Ac4Ir2S (R-3m) was studied in r2SCAN+rVV10, where its spectral position of the reflectivity minimum equals 550 nm and its R_min at the reflectivity dip equals 27 %. Within r2SCAN, Mg3Ag4Zn2 (C2/m) is found to have a spectral position of the reflectivity minimum of 610 nm and a R_min at the reflectivity dip of 47 %. Within r2SCAN, Pd5AuAl6 (Cmmm) is found to have a spectral position of the reflectivity minimum of 560 nm and a R_min at the reflectivity dip of 30 %. Within r2SCAN, BaCaLa2Rh (P4/mmm) is found to have a spectral position of the reflectivity minimum of 390 nm and a R_min at the reflectivity dip of 43 %. MgScZr2N4 (Imma) was studied in r2SCAN, where its spectral position of the reflectivity minimum equals 650 nm and its R_min at the reflectivity dip equals 2 %. Sr5Ca2Sn3N2 (Cmmm) was studied in r2SCAN, where its spectral position of the reflectivity minimum equals 410 nm and its R_min at the reflectivity dip equals 36 %. Within r2SCAN, Ca2PdGe2 (C2/m) is found to have a spectral position of the reflectivity minimum of 680 nm and a R_min at the reflectivity dip of 38 %. Within r2SCAN, Zr4AlC3 (P63/mmc) is found to have a spectral position of the reflectivity minimum of 480 nm and a R_min at the reflectivity dip of 43 %. Within r2SCAN, BaSrCa2In4 (R-3m) is found to have a spectral position of the reflectivity minimum of 520 nm and a R_min at the reflectivity dip of 57 %. Within r2SCAN, EuPtH6 (R-3m) is found to have a spectral position of the reflectivity minimum of 700 nm and a R_min at the reflectivity dip of 13 %. Within r2SCAN+rVV10, Ca2MgZnBi4 (I-4m2) is found to have a spectral position of the reflectivity minimum of 720 nm and a R_min at the reflectivity dip of 32 %. Within r2SCAN, Sc2NiPt (P4/mmm) is found to have a spectral position of the reflectivity minimum of 440 nm and a R_min at the reflectivity dip of 28 %. Within r2SCAN+rVV10, La8Ge3AsTe4 (R-3m) is found to have a spectral position of the reflectivity minimum of 630 nm and a R_min at the reflectivity dip of 30 %. AuZn (P2/m) was studied in r2SCAN, where its spectral position of the reflectivity minimum equals 510 nm and its R_min at the reflectivity dip equals 65 %. Within r2SCAN, DyMg3 (Fm-3m) is found to have a spectral position of the reflectivity minimum of 450 nm and a R_min at the reflectivity dip of 49 %. Within r2SCAN+rVV10, La4AsTe2S (P2/m) is found to have a spectral position of the reflectivity minimum of 650 nm and a R_min at the reflectivity dip of 11 %. BaMgPdAl (R3m) was studied in r2SCAN, where its spectral position of the reflectivity minimum equals 440 nm and its R_min at the reflectivity dip equals 23 %. Within r2SCAN, W2MoAl4Ge2 (C2) is found to have a spectral position of the reflectivity minimum of 490 nm and a R_min at the reflectivity dip of 41 %. Within r2SCAN, ZrNbMoIr (F-43m) is found to have a spectral position of the reflectivity minimum of 660 nm and a R_min at the reflectivity dip of 57 %. Within r2SCAN, CoNi7 (Fm-3m) is found to have a spectral position of the reflectivity minimum of 460 nm and a R_min at the reflectivity dip of 64 %. Within r2SCAN+rVV10, AuSiTe (C2/m) is found to have a spectral position of the reflectivity minimum of 530 nm and a R_min at the reflectivity dip of 44 %. Within r2SCAN, L12 HfRh3 is found to have a spectral position of the reflectivity minimum of 510 nm and a R_min at the reflectivity dip of 34 %. Ti7WN8 (Fm-3m) was studied in r2SCAN, where its spectral position of the reflectivity minimum equals 400 nm and its R_min at the reflectivity dip equals 16 %. Y2Pt4Ga5 (Fmmm) was studied in r2SCAN, where its spectral position of the reflectivity minimum equals 420 nm and its R_min at the reflectivity dip equals 42 %.